compound & space group & system & functional & remark & result \\
\hline
single Cu atom on suspended pristine single-layer 1H-MoS$_{2}$, 2% biaxial tension applied & - & - & HSE06+rVV10 on r2SCAN+rVV10 geometries & the same calculation in r2SCAN+rVV10 missed its lab check & E$_{b}$ at the lowest-energy site, relative to the free atom (positive = bound) 1.63 eV; energy at the top of the pass-through barrier, relative to the atom far from the sheet 1.63 eV \\
ZnS & F-43m & coherent twin boundary on (111), a rotation twin, under 3% tensile strain along the plane's normal, counting the work against that constant stress & LDA on r2SCAN geometries & - & electron potential-energy step across the fault, towards the cation face 0.001 eV \\
AbbA BccB stacking configuration of a parallel InSe bilayer & - & ε$_{biaxial}$ = +2%, registry given bottom first, anions in caps & r2SCAN+rVV10 & not checked against measurements & spacing of the atomic planes bounding the van der Waals gap 3.080 Å; electrostatic potential of the top vacuum region relative to the bottom one 9.9 mV; rigid-layer shear (C) mode frequency 13.5 cm^-1; out-of-plane rigid-layer mode frequency 23.1 cm^-1; site-averaged interlayer electrostatic potential difference φ$_{upper}$ − φ$_{lower}$ 8.7 mV; net number of electrons transferred per unit area from the lower layer to the upper layer 0.15 ×10¹² cm⁻² \\
reaction Pd(CO)$_{3}$(g) + e⁻ → Pd(CO)$_{2}$⁺(g) + CO(g) + 2e⁻ & - & - & r2SCAN-D4//ωB97X-D3(BJ) & not checked against measurements & thermochemical threshold at 0 K 9.67 eV \\
otherwise bare RuO$_{2}$(110) slab with adsorbed ClSiMe3 & - & molecularly adsorbed at 0.85 per nm² & vdW-DF2 & at best metastable, as a reacted form is lower in r2SCAN+rVV10 & shortest adsorbate–surface Cl–Ru distance 2.67 Å \\
gas-phase reaction WCl2(NH2)4 → WCl2(NH2)3 + NH2 & - & - & a collision-limit estimate on CCSD(T)//PBE0-D3(BJ) & not checked against measurements & log10 of an upper bound on the high-pressure rate constant in s⁻¹ at 200 °C -3.5; log10 of an upper bound on the high-pressure rate constant in s⁻¹ at 300 °C 0.3; log10 of an upper bound on the high-pressure rate constant in s⁻¹ at 400 °C 2.9 \\
In$_{2}$O$_{3}$ with an amorphous structure & - & In atom (bonded to 6 O; 3.29 Å from the defect) at an O vacancy holding one H (charge +1; as H on metal; the missing O was bonded to 3 In; nearest metals In at 2.3 Å, In at 2.7 Å, In at 2.8 Å, In at 2.8 Å and In at 3.6 Å) & DFT-r2SCAN & not checked against measurements; a learned potential made the glass; without the cell's charged background, about 0.2 eV higher per unit of positive charge; with the core hole its sign may differ & ΔE$_{B}$(In 1s, initial state) with respect to the pristine-film In average -0.09 eV; initial-state In 1s core-level shift (CLS) from the same atom's binding energy in the pristine structure -0.01 eV \\
the gas-phase reaction Zr(SiCl3)Cl3 → ZrCl3 + SiCl3 & - & - & a collision-limit estimate on PBE0-D3(BJ) & not checked against measurements & log10 of an upper bound on the high-pressure rate constant in s⁻¹ at 200 °C -6.5; log10 of an upper bound on the high-pressure rate constant in s⁻¹ at 300 °C -1.9; log10 of an upper bound on the high-pressure rate constant in s⁻¹ at 400 °C 1.3 \\
amorphous In-Ga-Zn oxide (In:Ga:Zn = 3:2:1) & - & O atom (bonded to 3 In and 1 Zn; 2.55 Å from the defect) at interstitial H (charge +1; as a hydroxyl; nearest metals In at 2.5 Å, In at 2.7 Å, In at 2.7 Å, In at 2.9 Å and Ga at 2.9 Å) & LAK on r2SCAN geometries & such values missed their lab check; a learned potential made the glass & ¹⁷O QCC (C_Q) 3.18 MHz \\
2H-MoSe2 & P63/mmc & Na on Mo's site & r2SCAN+rVV10 with HSE06 band edges & a further charge may be stable; a charge may not be stable & most positive stable charge state 1 e \\
amorphous In-Zn oxide (In:Zn = 1:1) & - & Zn atom (bonded to 4 O; to 5 O without the defect; 2.64 Å from the defect) at an O vacancy (charge 0; the missing O was bonded to 1 In and 3 Zn; nearest metals In at 1.7 Å, Zn at 1.7 Å, Zn at 1.7 Å, Zn at 2.6 Å and Zn at 3.3 Å) & DFT-r2SCAN & not checked against measurements; a learned potential made the glass; with the core hole its sign may differ & ΔE$_{B}$(Zn 1s, initial state) with respect to the pristine-film Zn average 0.43 eV; initial-state Zn 1s core-level shift (CLS) from the same atom's binding energy in the pristine structure 0.21 eV \\
Si(111) with a monolayer of H (one on each outermost Si atom) & - & etch step (*Si)3Si• + PF5(g) → (*Si)3SiF + PF4(g) (the dangling bond taking F from PF5), simulation box with 1.15 nm² in-plane area & r2SCAN+rVV10 & its k-points omit Γ, so the gap may be too wide & slab HOMO energy vs. vacuum before the reaction step -5.06 eV; vacuum-referenced lowest unoccupied eigenvalue of the slab prior to the step -3.96 eV; vacuum-aligned highest occupied level of the product slab, free of gaseous products -5.25 eV \\
gaseous Ga(acac) & - & name: (acetylacetonato)gallium & ωB97M-V//ωB97X-D3(BJ) & - & Ga 4s contribution to the orbital from which the electron is removed in vertical ionisation 57 %; O 2p contribution to the orbital from which the electron is removed in vertical ionisation 18 %; Ga 4p contribution to the orbital from which the electron is removed in vertical ionisation 15 %; RMS radius of the orbital vacated by vertical ionization 1.8 Å \\
SiH(NMe2)3 adsorbed on β-Si3N4(0001) with 6.0 F and 6.0 NH per nm² & - & molecularly adsorbed at 0.67 per nm² & r2SCAN+rVV10 & - & distortion energy of the surface on adsorption 0.01 eV; adsorbate contribution to the deformation energy 0.09 eV; adsorbate-slab interaction energy, excluding deformation energies -0.82 eV; non-local dispersion part of the adsorption energy -0.52 eV \\
gas-phase dissociative ionization e⁻ + ScCl2(NEtMe) → ScCl2 + NEtMe⁺ (rearranged) + 2 e⁻ & - & - & PBE0-D3(BJ)//ωB97X-D3(BJ) & not checked against measurements & thermochemical threshold at 0 K 9.12 eV \\
bare (110)-oriented tungsten surface & - & F atom (in F5W; bonded to W, and to W of the surface; one of 4 alike) of the adsorbed product of the step WF6 → WF5* + F*, adsorbed at an areal density of 0.88/nm² & r2SCAN on r2SCAN+rVV10 geometries & the product may have lower forms & ground-state q$_{Bader}$(F) -0.68 e; final-state Bader charge of F, including the core-hole charge -0.04 e; increase in the adsorbate's Bader electron population with the core hole (an overestimate of the charge transfer) 0.66; CLS_max − CLS_min for F 1s over like atoms (initial state) 0.13 eV \\